Calculated properties

Calculations on NbTa2Mg3N6 [C2/m, monoclinic] with DFT-r2SCAN yield a density of states within about 0.4 eV of the Fermi energy of 0.305 states/eV per atom and an energy of mixing ΔE_mix (reference states: MgTaN2 and MgNbN2, both in space group R-3m) of -5.598 meV/atom.

Calculations on YAl [Pm-3m] with DFT-PBEsol yield a density of states within about 0.4 eV of the Fermi energy of 0.427 states/eV per atom.

With DFT-r2SCAN, we obtain for AuAsS [Pnma, orthorhombic] a density of states within about 0.4 eV of the Fermi energy of 0.102 states/eV per atom.

Calculations on Ru4Ca2Sr2SiGe3 [I4mm, tetragonal] (+2.4% biaxial strain in the (001) plane) with DFT-HSE06 yield a density of states within about 0.4 eV of the Fermi energy of 0.256 states/eV per atom, an energy relative to the unstrained structure of 14.69 meV/atom and a mean in-plane stress (negative in compression) of 4.390 GPa.

Calculations on Pt4Pd4Zr [Cm, monoclinic] with DFT (LDA) yield a density of states within about 0.4 eV of the Fermi energy of 0.894 states/eV per atom.

Calculations on Ni2BaGe2 [Fmmm, orthorhombic] with DFT-r2SCAN yield a density of states within about 0.4 eV of the Fermi energy of 0.571 states/eV per atom and a highest Gamma-point phonon wavenumber of the calculated cell of 258.1 cm^-1.

Calculations on PdCo2Y3 [P4/mmm, tetragonal] with optB86b-vdW yield a density of states within about 0.4 eV of the Fermi energy of 0.624 states/eV per atom, a spin polarization near the Fermi level of -4.46 % and a highest spin moment of any atom of 0.870 μB.

With DFT-HSE06, we obtain for La3YO [Pm-3m] a density of states within about 0.4 eV of the Fermi energy of 0.754 states/eV per atom, a highest Gamma-point phonon wavenumber of the calculated cell of 259.6 cm^-1 and an energy of mixing ΔE_mix (reference states: La4O and Y4O, both in space group Pm-3m) of -56.58 meV/atom.

Calculations on Ru2B [Pnnm, orthorhombic] with DFT-HSE06 yield a density of states within about 0.4 eV of the Fermi energy of 0.626 states/eV per atom and a highest Gamma-point phonon wavenumber of the calculated cell of 674.3 cm^-1.

With DFT-r2SCAN, we obtain for Zn3Ca2SrBa6 [Cmm2, orthorhombic] (+1.5% biaxial strain in the (001) plane) a density of states within about 0.4 eV of the Fermi energy of 1.137 states/eV per atom and a mean in-plane stress (negative in compression) of 0.443 GPa.

Calculations on Al2Cu2MoV [P4mm, tetragonal] with DFT-r2SCAN yield a density of states within about 0.4 eV of the Fermi energy of 0.469 states/eV per atom, a highest Gamma-point phonon wavenumber of the calculated cell of 331.1 cm^-1 and an energy of mixing ΔE_mix (reference states: VCuAl and MoCuAl, both in space group P4/nmm) of -7.283 meV/atom.

Calculations on Hg2V [I4/mmm, tetragonal] with DFT-r2SCAN (remark: doubtful: it relaxed to a cell whose proportions differ from the given one's by over 8%) yield a density of states within about 0.4 eV of the Fermi energy of 0.700 states/eV per atom, a highest Gamma-point phonon wavenumber of the calculated cell of 192.0 cm^-1 and a highest spin moment of any atom of 2.809 μB.